Computed values

r2SCAN predicts that Te2O5 (space group P21) has a modulus of rigidity (G) of 44.8 GPa and a modulus of elasticity in tension of 105 GPa. r2SCAN predicts that CaLuMn4Si4 (space group P4/mmm, No. 123) has a modulus of rigidity (G) of 61 GPa and a modulus of elasticity in tension of 148 GPa.